First-principles data

Compound; Space group; System; Theory; Remark; Smallest-magnitude principal value of the ³¹P hyperfine tensor [MHz]; Median-magnitude eigenvalue of A(³¹P) [MHz]; Largest-magnitude principal value of the ³¹P hyperfine tensor [MHz]
zinc-blende InP; No. 216; Fe atom occupying an In lattice site, charge -1, spin 2, about D2d symmetry, nucleus: P with 4 In at 2.56 to 2.57 Å, 6.42 Å from the atom with the most spin, mean of 4 alike; DFT-HSE06; the isotropic part lacks core polarization; 3.69; 3.76; 5.70